Crystal	System	Functional	Remark	Result
clean NiSi(010) (Pnma setting, b the shortest axis)	O atom (bonded to H and C, and to Si of the surface; donating an H bond to O) of intact adsorbed hexafluoroacetylacetone (enol), adsorbed at an areal density of 0.89/nm²	r2SCAN ΔSCF on r2SCAN+rVV10 geometries	its lab check passed, but had no case like this; the thin slab distorts; the surface is metastable, as it has a lower form	O 1s XPS peak position on a Fermi-referenced binding-energy scale calibrated with one measured line 533.73 eV
amorphous SiO2 with a surface OH density of 4.1 nm⁻²	surface O atom (bonded to Si, and to Si of the adsorbate; 0.2 Å below the adsorbate-free surface's top heavy atom) beside reacted SiF2 (inserted into a surface Si-O bond), adsorbed at an areal density of 0.69/nm²	PBEsol ΔSCF on r2SCAN+rVV10 geometries	its lab check passed, but had no case like this; one small patch, and a learned potential made the glass; the surface is metastable, as it has a lower form; other products may be lower	E_B(O 1s) (adsorbate-free surface E_vac = 0, calibrated to one experimental line) 538.12 eV; XPS chemical shift of O 1s from the substrate component -0.05 eV
bare monoclinic HfO2(-111)	O atom (bonded to C; 5.3 Å above the adsorbate-free surface's top heavy atom) of intact adsorbed Mo(CO)6, coverage 0.76 per nm²	PBEsol ΔSCF on r2SCAN+rVV10 geometries	its lab check passed, but had no case like this	E_B(O 1s) (adsorbate-free surface E_vac = 0, calibrated to one experimental line) 537.88 eV; XPS chemical shift of O 1s from the substrate component 2.23 eV
bare α-Al2O3(0001)	surface O atom (bonded to 5 Al; 2.2 Å below the adsorbate-free surface's top heavy atom; one of 2 alike) beside the adsorbed product of the step HfCl4 → HfCl3* + Cl*, coverage 0.73 per nm²	PBEsol ΔSCF on r2SCAN+rVV10 geometries	its lab check passed, but had no case like this; the product may have lower forms	E_B(O 1s) (adsorbate-free surface E_vac = 0, calibrated to one experimental line) 536.01 eV; XPS chemical shift of O 1s from the substrate component 0.54 eV
clean amorphous InGaZnO4	surface O atom (bonded to Ga, and to Si of the adsorbate; 0.3 Å above the adsorbate-free surface's top heavy atom) beside reacted SiH(NMe2)3 (split into C6H18N3Si (on O and Zn) and H (on Ga)), adsorbed at an areal density of 0.86/nm²	HSE06 ΔSCF on r2SCAN+rVV10 geometries	its lab check passed, but had no case like this; one small patch, and a learned potential made the glass; other products may be lower	E_B(O 1s) (adsorbate-free surface E_vac = 0, calibrated to one experimental line) 536.90 eV; XPS chemical shift of O 1s from the substrate component 0.85 eV
hydroxylated bixbyite In2O3(111) surface with 3.4 bridging OH groups per nm²	surface O atom (bonded to 3 In, and to Hf of the adsorbate; 0.6 Å below the adsorbate-free surface's top heavy atom) beside the adsorbed product of the step O-H* + Hf(NEtMe)4 → O-Hf(NEtMe)3* + HNEtMe, adsorbed at an areal density of 0.56/nm²	HSE06 ΔSCF on r2SCAN+rVV10 geometries	its lab check passed, but had no case like this; the product may have lower forms	E_B(O 1s) (adsorbate-free surface E_vac = 0, calibrated to one experimental line) 533.69 eV; XPS chemical shift of O 1s from the substrate component -0.14 eV